First-principles data

Co2NiRh (I-4m2); DFT (r2SCAN); absorption cross section per unit volume of a small sphere in water from 400 to 700 nm 11 μm²/μm³; absorption cross section per unit volume of a small sphere in water from 700 to 1350 nm 3.7 μm²/μm³
Sc3MgO (Cm); DFT (r2SCAN); absorption cross section per unit volume of a small sphere in water from 400 to 700 nm 25 μm²/μm³; absorption cross section per unit volume of a small sphere in water from 700 to 1350 nm 6.0 μm²/μm³
trigonal LaYZn2Ga2 (P-3m1); DFT (r2SCAN); absorption cross section per unit volume of a small sphere in water from 400 to 700 nm 18 μm²/μm³; absorption cross section per unit volume of a small sphere in water from 700 to 1350 nm 6.0 μm²/μm³
orthorhombic Ag3Sn (Pmm2); DFT (r2SCAN); absorption cross section per unit volume of a small sphere in water from 400 to 700 nm 16 μm²/μm³; absorption cross section per unit volume of a small sphere in water from 700 to 1350 nm 3.2 μm²/μm³
tetragonal Mg3AgGa12 (P4/mmm); DFT (r2SCAN); absorption cross section per unit volume of a small sphere in water from 400 to 700 nm 4.3 μm²/μm³; absorption cross section per unit volume of a small sphere in water from 700 to 1350 nm 0.83 μm²/μm³
orthorhombic LaPt5Ga2 (Immm); DFT (r2SCAN); absorption cross section per unit volume of a small sphere in water from 400 to 700 nm 14 μm²/μm³; absorption cross section per unit volume of a small sphere in water from 700 to 1350 nm 4.5 μm²/μm³
La2Rh3IrGe4 (P-4m2); DFT (r2SCAN); absorption cross section per unit volume of a small sphere in water from 400 to 700 nm 19 μm²/μm³; absorption cross section per unit volume of a small sphere in water from 700 to 1350 nm 6.3 μm²/μm³
BaCa2Ga2Ge2 (Immm); DFT (r2SCAN); absorption cross section per unit volume of a small sphere in water from 400 to 700 nm 12 μm²/μm³; absorption cross section per unit volume of a small sphere in water from 700 to 1350 nm 4.9 μm²/μm³
triclinic MoGaAl (P1); DFT (r2SCAN); absorption cross section per unit volume of a small sphere in water from 400 to 700 nm 11 μm²/μm³; absorption cross section per unit volume of a small sphere in water from 700 to 1350 nm 4.2 μm²/μm³
tetragonal Y2IrAu3Al4 (P-4m2); DFT (r2SCAN); absorption cross section per unit volume of a small sphere in water from 400 to 700 nm 22 μm²/μm³; absorption cross section per unit volume of a small sphere in water from 700 to 1350 nm 6.1 μm²/μm³
SrPdAl (Pnma); DFT (r2SCAN); absorption cross section per unit volume of a small sphere in water from 400 to 700 nm 27 μm²/μm³; absorption cross section per unit volume of a small sphere in water from 700 to 1350 nm 5.8 μm²/μm³
monoclinic WNi2RhPt (P2_1/m); DFT (r2SCAN); absorption cross section per unit volume of a small sphere in water from 400 to 700 nm 8.0 μm²/μm³; absorption cross section per unit volume of a small sphere in water from 700 to 1350 nm 2.9 μm²/μm³
orthorhombic AgBi3 (Imm2); r2SCAN+rVV10; absorption cross section per unit volume of a small sphere in water from 400 to 700 nm 12 μm²/μm³; absorption cross section per unit volume of a small sphere in water from 700 to 1350 nm 3.3 μm²/μm³
tetragonal ordered Hf0.5Zr0.5PtCuIn (P-4m2); DFT (r2SCAN); absorption cross section per unit volume of a small sphere in water from 400 to 700 nm 13 μm²/μm³; absorption cross section per unit volume of a small sphere in water from 700 to 1350 nm 3.4 μm²/μm³
monoclinic Sc6PtAs2S3 (C2/m); DFT (r2SCAN); absorption cross section per unit volume of a small sphere in water from 400 to 700 nm 17 μm²/μm³; absorption cross section per unit volume of a small sphere in water from 700 to 1350 nm 12 μm²/μm³
monoclinic Sc6AlAs2Se3 (C2/m); DFT (r2SCAN); absorption cross section per unit volume of a small sphere in water from 400 to 700 nm 18 μm²/μm³; absorption cross section per unit volume of a small sphere in water from 700 to 1350 nm 9.1 μm²/μm³